DFT results

cadmium zinc nitride Cd2ZnN2 (space group I4/mmm) / PBEsol / volume 14.5 Å^3/atom
ordered NbMo1.5W1.5 (space group R-3m), SL with (m, n) = (2, 2) / PET-OMat-S (machine-learned potential) / volume 16.5 Å^3/atom